Within HSE, Y on Ga's site in wurtzite GaN (P63mc) (in its lowest form at each charge) (remark: not checked against measurements) is found to have a lowest principal value of the force dipole tensor at defect charge q = 0 (positive when it dilates the crystal) of 11.1 eV, an intermediate eigenvalue of the elastic dipole tensor in charge state 0 (positive for lattice expansion) of 15.4 eV and a highest principal component of the elastic dipole tensor, P_max (charge state 0, positive for expansion of the host) of 15.4 eV.
Cu at the Zn position in wurtzite zinc oxide (in its lowest form at each charge) was studied in HSE (remark: not checked against measurements), where its lowest principal value of the force dipole tensor at defect charge q = 0 (positive when it dilates the crystal) equals -1.1 eV, its intermediate eigenvalue of the elastic dipole tensor in charge state 0 (positive for lattice expansion) equals 0.4 eV and its highest principal component of the elastic dipole tensor, P_max (charge state 0, positive for expansion of the host) equals 0.4 eV.
Within HSE, a P interstitial defect in zircon (ZrSiO4) (in the lowest form on its migration path) (remark: a rival form or path lies close; not checked against measurements) is found to have a lowest diagonal component of the elastic dipole tensor in its principal axes, for charge state -1 and a Fermi level at the valence band edge (positive if it swells the crystal) of 16.1 eV, a middle of the three eigenvalues of the elastic dipole P, charge state q = -1, Fermi level pinned at the VBM, P > 0 for expansion of 21.2 eV and a maximum principal elastic dipole, charge -1, E_F − E_VBM = 0 (positive for expansion) of 30.8 eV.
S on C's site in 4H-SiC (P63mc) (in its lowest form at each charge) was studied in DD-r²SCAN (remark: not checked against measurements), where its lowest diagonal component of the elastic dipole tensor in its principal axes, for charge state +1 and a Fermi level at the valence band edge (positive if it swells the crystal) equals 11.3 eV, its middle of the three eigenvalues of the elastic dipole P, charge state q = +1, Fermi level pinned at the VBM, P > 0 for expansion equals 15.9 eV and its maximum principal elastic dipole, charge +1, E_F − E_VBM = 0 (positive for expansion) equals 17.5 eV.
Within r²SCAN, Ti at the Sn position in rutile tin dioxide (#136) (in its lowest form at each charge) (remark: not checked against measurements) is found to have a lowest principal value of the force dipole tensor at defect charge q = 0 (positive when it dilates the crystal) of -9.0 eV, an intermediate eigenvalue of the elastic dipole tensor in charge state 0 (positive for lattice expansion) of -6.1 eV and a highest principal component of the elastic dipole tensor, P_max (charge state 0, positive for expansion of the host) of -5.3 eV.
Within HSE, the B–vacancy pair in carbon (C) (#227) (in its lowest form at each charge) is found to have a lowest diagonal component of the elastic dipole tensor in its principal axes, for charge state -1 and a Fermi level at the valence band edge (positive if it swells the crystal) of -8.6 eV, a middle of the three eigenvalues of the elastic dipole P, charge state q = -1, Fermi level pinned at the VBM, P > 0 for expansion of 9.4 eV and a maximum principal elastic dipole, charge -1, E_F − E_VBM = 0 (positive for expansion) of 9.4 eV.
A pair made of the O self-interstitial and a H interstitial defect in alpha-quartz silica (in its lowest form at each charge) was studied in HSEsol (remark: not checked against measurements), where its lowest diagonal component of the elastic dipole tensor in its principal axes, for charge state -1 and a Fermi level at the valence band edge (positive if it swells the crystal) equals 0.6 eV, its middle of the three eigenvalues of the elastic dipole P, charge state q = -1, Fermi level pinned at the VBM, P > 0 for expansion equals 5.5 eV and its maximum principal elastic dipole, charge -1, E_F − E_VBM = 0 (positive for expansion) equals 7.1 eV.
Within HSE, a Ni interstitial defect in hexagonal lanthanum oxide (in the lowest form on its migration path) (remark: not checked against measurements) is found to have a lowest principal value of the force dipole tensor at defect charge q = 0 (positive when it dilates the crystal) of 12.3 eV, an intermediate eigenvalue of the elastic dipole tensor in charge state 0 (positive for lattice expansion) of 15.7 eV and a highest principal component of the elastic dipole tensor, P_max (charge state 0, positive for expansion of the host) of 21.0 eV.
The O self-interstitial in polar orthorhombic hafnium oxide (#29) (in its lowest form at each charge) was studied in HSE (remark: not checked against measurements), where its lowest diagonal component of the elastic dipole tensor in its principal axes, for charge state -2 and a Fermi level at the valence band edge (positive if it swells the crystal) equals 3.0 eV, its middle of the three eigenvalues of the elastic dipole P, charge state q = -2, Fermi level pinned at the VBM, P > 0 for expansion equals 9.6 eV and its maximum principal elastic dipole, charge -2, E_F − E_VBM = 0 (positive for expansion) equals 20.3 eV.
Within r²SCAN, a pair made of a substitutional In dopant and a substitutional B dopant in diamond cubic silicon (#227) (in its lowest form at each charge) is found to have a lowest diagonal component of the elastic dipole tensor in its principal axes, for charge state -1 and a Fermi level at the valence band edge (positive if it swells the crystal) of -6.2 eV, a middle of the three eigenvalues of the elastic dipole P, charge state q = -1, Fermi level pinned at the VBM, P > 0 for expansion of -1.4 eV and a maximum principal elastic dipole, charge -1, E_F − E_VBM = 0 (positive for expansion) of -1.4 eV.
A substitutional Sn dopant in hexagonal close-packed ruthenium was studied in r²SCAN (remark: the same calculation in PBEsol missed its lab check), where its P_min, lowest principal value of the elastic dipole tensor P_ij (P > 0 for expansion) equals 10.8 eV, its intermediate principal elastic dipole component (sign convention: positive = expansive) equals 10.8 eV and its maximum eigenvalue of the elastic dipole tensor P_ij (positive = expansive) equals 16.4 eV.
A vacancy of O next to a vacancy of O in rutile GeO2 (P42/mnm) (in its lowest form at each charge) was studied in r²SCAN (remark: the supercell may bias an open shell's anisotropy; not checked against measurements), where its lowest diagonal component of the elastic dipole tensor in its principal axes, for charge state +1 and a Fermi level at the valence band edge (positive if it swells the crystal) equals -5.0 eV, its middle of the three eigenvalues of the elastic dipole P, charge state q = +1, Fermi level pinned at the VBM, P > 0 for expansion equals 10.5 eV and its maximum principal elastic dipole, charge +1, E_F − E_VBM = 0 (positive for expansion) equals 12.4 eV.
Within DD-r²SCAN, a pair made of a vacant O site and Si at the Zr position in monoclinic zirconia (in its lowest form at each charge) (remark: not checked against measurements) is found to have a lowest diagonal component of the elastic dipole tensor in its principal axes, for charge state +2 and a Fermi level at the valence band edge (positive if it swells the crystal) of -17.2 eV, a middle of the three eigenvalues of the elastic dipole P, charge state q = +2, Fermi level pinned at the VBM, P > 0 for expansion of -6.9 eV and a maximum principal elastic dipole, charge +2, E_F − E_VBM = 0 (positive for expansion) of 10.2 eV.
Within r²SCAN, interstitial H in MgO (Fm-3m) (in its lowest form at each charge) (remark: not checked against measurements) is found to have a lowest diagonal component of the elastic dipole tensor in its principal axes, for charge state +1 and a Fermi level at the valence band edge (positive if it swells the crystal) of 1.5 eV, a middle of the three eigenvalues of the elastic dipole P, charge state q = +1, Fermi level pinned at the VBM, P > 0 for expansion of 6.9 eV and a maximum principal elastic dipole, charge +1, E_F − E_VBM = 0 (positive for expansion) of 6.9 eV.
A pair made of a vacant O site and Sn at the Ga position in IGZO (InGaZnO4) (#10) (with its cations ordered, in its lowest form at each charge) was studied in HSE (remark: the pair may not be bound; not checked against measurements), where its lowest diagonal component of the elastic dipole tensor in its principal axes, for charge state +3 and a Fermi level at the valence band edge (positive if it swells the crystal) equals 10.0 eV, its middle of the three eigenvalues of the elastic dipole P, charge state q = +3, Fermi level pinned at the VBM, P > 0 for expansion equals 17.5 eV and its maximum principal elastic dipole, charge +3, E_F − E_VBM = 0 (positive for expansion) equals 32.3 eV.
Within HSE, a pair made of Si at the Al position and O at the N position in 2H-aluminum nitride (in its lowest form at each charge) (remark: not checked against measurements) is found to have a lowest principal value of the force dipole tensor at defect charge q = 0 (positive when it dilates the crystal) of -1.4 eV, an intermediate eigenvalue of the elastic dipole tensor in charge state 0 (positive for lattice expansion) of -1.3 eV and a highest principal component of the elastic dipole tensor, P_max (charge state 0, positive for expansion of the host) of 12.0 eV.